First-principles data

[GAM] CsMnI3 (cesium manganese iodide) (Pm-3m, no. 221): maximum site-projected spin moment = 4.447 μ_B; vs observed: CsMnI3 (phase not stated): ordered moment 3.7 μB (for Mn, at 0 K, neutron diffraction)
[vdW-DF] CaMgMo2N6 (P1): CBM effective mass = 0.76 m_0
[r²SCAN] Cu4BaSe3 (Cmcm, no. 63) (remark: doubtful: the gap is so narrow that the bands may be crossed or inverted): calculated energy band gap = 0.12 eV
[GGA-PBEsol] Fe7Co (Fm-3m, no. 225), at the lattice parameters of CoCu7 (remark: doubtful): magnetic moment per atom = 1.51 μB/atom
[r²SCAN] TiWCa2O6 (C2/m, no. 12): density ρ = 5.841 g/cm^3, mean nearest-neighbour distance = 2.046 angstrom, unit cell dimension a = 9.446 angstrom, lattice parameter b = 5.491 angstrom, lattice constant c = 5.497 angstrom, conventional unit cell angle β = 125.6 °
[r2SCAN+D3(BJ)] LaFCl2 (P63/mmc), +0.8% biaxial strain in the (0001) plane: elastic strain energy = 1.283 meV per atom, average in-plane stress (tensile positive) = 1.246 GPa
[PBE0@PBE] Cd2HgS2Se (Imm2): calculated energy band gap = 1.82 eV
[LDA] Zn2NiIr2OsTa2 (C222, no. 21): calculated energy band gap = 0.00 eV
[r2SCAN+D3(BJ)] AlSbSe (P2_1/m, no. 11): hole eff. mass (directional harmonic avg.) = 0.968 m_0
[MS-B86bl] Ir4TaCa2Si3 (P-4m2, no. 115): mean atomic volume = 17.6 Å^3/atom
[TPSS] Ga3Al2As5 (I-4m2): mean atomic volume = 23.3 Å^3/atom
[HSE] CoMoNb (P1, no. 1): D(E) averaged from about 0.4 eV below to about 0.4 eV above E_F = 0.684 states/eV per atom
[TM] In2Ti6N (P-3m1, no. 164) (remark: doubtful: it includes the strain energy of another functional's geometry): formation energy = -0.63 eV per atom
[r²SCAN] CsGeO (I4/mmm): formation energy = -0.90 eV per atom
[r²SCAN] Ca4Sr2SeTe5 (C2/m, no. 12), +1% uniaxial deformation along [010] (remark: doubtful): CBM effective mass = 0.37 m_0
[HSE] Zn2Ag3F7 (I4/mmm, no. 139): calculated energy band gap = 3.17 eV
[PET-MAD-S 1.6 (machine-learned potential)] SnAlLaCa (Amm2, no. 38) (remark: without LO-TO splitting): highest Γ-point phonon frequency = 237 cm^-1
[r²SCAN] Al3In5Ba2 (P-4m2, no. 115), (001)-plane biaxial strain: +1.5%, cell clamped out of plane (remark: doubtful): D(E) averaged from about 0.2 eV below to about 0.2 eV above E_F = 0.309 states/eV per atom
[PET-OMat-S (machine-learned potential)] Ni5In2 (Cccm), +3% biaxial strain in the (001) plane: elastic strain energy = 16.12 meV per atom, average in-plane stress (tensile positive) = 6.100 GPa
[LDA] CAtN (R3m): stiffness matrix element C33 = 266.3 GPa, stiffness matrix element C44 = 3.24 GPa, Hill-averaged Poisson ratio = 0.254
[mBJ] C7H3F2N (P2_1/m, no. 11), under 2 GPa: calculated lowest direct band-gap energy E_dir = 3.625 eV
[r2SCAN+D3(BJ)] C11H17NO3 (P1, no. 1) (remark: doubtful): CBM effective mass = 4.72 m_0
[r²SCAN] MoRu2Al6 (Fmmm), +1% biaxial strain in the (001) plane, other dimensions held: D(E) averaged from about 0.2 eV below to about 0.2 eV above E_F = 0.665 states/eV per atom, elastic strain energy = 3.306 meV per atom, average in-plane stress (tensile positive) = 3.656 GPa
[MACE-MPA-0 (machine-learned potential)] perovskite GaYbO3: bulk modulus B_0 = 133 GPa